First-principles data

## PtCoFe2 (Pmmm, no. 47)
GGA-PBEsol results
magnetic moment per atom: 1.8 μB/atom

## MoWTaN3 (R3, no. 146), under biaxial strain of -1.5% in the (0001) plane
r²SCAN results
lowest q = 0 optical phonon frequency ν_opt (minus sign if imaginary): 160.7 cm^-1